Computed values

ThCuPO (space group P4/nmm) was studied in HSE06, where its total magnetic moment per atom equals 0.00 Bohr magnetons per atom. barium hexathiohypodiphosphate (Ba2P2S6) (space group P21/c) was studied in r²SCAN+rVV10, where its total magnetic moment per atom equals 0.00 Bohr magnetons per atom.